DFT results

[PBEsol] Cu3In2AlO6 (C2/m), neutral Cu vacancy (4-fold site), 36-atom cell: average outward displacement of the defect's nearest neighbors = 0.054 Å, max. displacement of host atoms = 0.107 Å
[r2SCAN] orthorhombic TiIrSi₂ (Pmc2₁), neutral Ti vacancy, calculated in a cell of 32 atoms: average outward displacement of the defect's nearest neighbors = -0.106 Å, max. displacement of host atoms = 0.190 Å
[r2SCAN] CoNi3Si8 (Pmmm), neutral Co-on-Ni antisite (site 2 of 2), 24-atom cell: average outward displacement of the defect's nearest neighbors = -0.021 Å, max. displacement of host atoms = 0.023 Å
[PBEsol] hexagonal Ni₃Sn (P6₃/mmc), neutral antisite Ni on the Sn sublattice, calculated in a cell of 24 atoms: average outward displacement of the defect's nearest neighbors = -0.071 Å, max. displacement of host atoms = 0.080 Å
[PBE] In2CS (R3m), neutral C vacancy, 28-atom cell: average outward displacement of the defect's nearest neighbors = 0.040 Å, max. displacement of host atoms = 0.733 Å
[PBE] rhombohedral Li₂TaNbO₆ (R3), neutral Nb vacancy, calculated in a cell of 40 atoms: average outward displacement of the defect's nearest neighbors = 0.282 Å, max. displacement of host atoms = 0.798 Å
[r2SCAN] cubic elemental chromium (Cr) (Im-3m), neutral vacancy, calculated in a cell of 32 atoms: average outward displacement of the defect's nearest neighbors = -0.022 Å, max. displacement of host atoms = 0.030 Å
[PBE] C54 titanium disilicide (Fddd), neutral Ti vacancy, calculated in a cell of 36 atoms: average outward displacement of the defect's nearest neighbors = -0.042 Å, max. displacement of host atoms = 0.132 Å
[PBEsol] TiRu3O8 (R-3), neutral O vacancy (next to 2 Ru and 1 Ti), 24-atom cell: average outward displacement of the defect's nearest neighbors = 0.084 Å, max. displacement of host atoms = 0.401 Å
[PBEsol] orthorhombic FePI (Pmn2₁), neutral P vacancy, calculated in a cell of 24 atoms: average outward displacement of the defect's nearest neighbors = 0.263 Å, max. displacement of host atoms = 0.286 Å
[PBE] tetragonal CaRu₂Ge₂ (I4/mmm), neutral antisite Ca on the Ru sublattice, calculated in a cell of 25 atoms: average outward displacement of the defect's nearest neighbors = 0.247 Å, max. displacement of host atoms = 0.247 Å
[PBE+D3(BJ)] SbSBr (Pnma), neutral Br vacancy, 24-atom cell: average outward displacement of the defect's nearest neighbors = -0.130 Å, max. displacement of host atoms = 0.172 Å
[PBEsol] CdZn4Se5 (Cm), neutral Se vacancy (site 3 of 5), 30-atom cell: average outward displacement of the defect's nearest neighbors = -0.281 Å, max. displacement of host atoms = 0.650 Å
[PBEsol] δ-MoN (P63mc), neutral Mo vacancy (site 1 of 2), 32-atom cell: average outward displacement of the defect's nearest neighbors = -0.002 Å, max. displacement of host atoms = 0.129 Å
[PBE] tetragonal YMgBiSb (P4/nmm), neutral Y vacancy, calculated in a cell of 32 atoms: average outward displacement of the defect's nearest neighbors = -0.006 Å, max. displacement of host atoms = 0.175 Å
[LDA] NbMoCr2Al2C2 (P3m1), neutral Mo vacancy, 32-atom cell: average outward displacement of the defect's nearest neighbors = -0.112 Å, max. displacement of host atoms = 0.113 Å